Simulation summary

HfZr3O8 [I-42m] / DFT (PBEsol) / density: 7.305 g cm⁻³ / lattice parameter along the a axis: 5.056 angstrom / length of lattice vector c: 10.32 angstrom / average bond length from Zr to its 4 closest atoms: 2.066 angstrom
In3PAs2 [I-4m2], Pb substituting for In (next to 4 As), under -1.5% of biaxial strain in the (001) plane, 6.67% Pb / DFT (PBEsol) / theoretical energy of the lowest unoccupied state relative to the highest occupied state: 0.000 eV
NbTaLa2O8 [C2] / r2SCAN meta-GGA / theoretical bandgap energy: 4.21 eV
CdSnSeTe(11-20) slab [R3m], 4.3 Å thin film / r2SCAN meta-GGA / ionization energy: 5.26 eV
InGaAl3As5 [R3m], (11-20) surface, 6.2 Å film / DFT-LDA / CBM depth below vacuum: 5.07 eV
Nb2HfC3 [C2/m] / DFT (PBE) / lattice parameter along the a axis: 10.65 angstrom / unit-cell edge length b: 3.202 angstrom / length of lattice vector c: 9.076 angstrom / density: 9.514 g cm⁻³ / mean nearest-neighbour (NN) spacing: 2.246 angstrom / ∠(a, c) of the conventional cell: 115.4 °
Al5GaN6 [P31m], point defect C_N (site 2 of 3), 5.56% C-doped / AM05 / theoretical largest gap near E_F: 3.032 eV / theoretical energy of the lowest unoccupied state relative to the highest occupied state: 0.022 eV
ZrPbSeS2 [Pm] / rev-vdW-DF2 / density: 5.712 g cm⁻³ / mean nearest-neighbour (NN) spacing: 2.634 angstrom / lattice parameter along the a axis: 6.545 angstrom / unit-cell edge length b: 3.782 angstrom / length of lattice vector c: 10.59 angstrom / ∠(a, c) of the conventional cell: 101.8 °